A neutral Te vacancy defect (site 4 of 5) in Ge2Sb2Te5 in Cm, monoclinic (36 atoms per supercell, pure elements as reference) was studied in r2SCAN+rVV10 (remark: doubtful: it includes the strain energy of another functional's geometry), where its formation enthalpy equals 1.72 eV.